Simulation summary

formula & space group & method & antiferromagnetic ordering temperature T_N taken for the spin dynamics [K] & frequency at the top of the magnon spectrum at room temperature [THz] & magnon linewidth at the top of the spin-wave spectrum (300 K) [THz] \\
\hline
NaFe$_3$O$_5$ (sodium iron oxide) & No. 58 & UppASD on a fit to orders in HSE06 & 487 & 18.7 & 3.7 \\
Sr$_2$Fe$_2$O$_5$ (strontium iron oxide) & No. 69 & UppASD on a fit to orders in HSE06 & 636 & 19.4 & 1.5 \\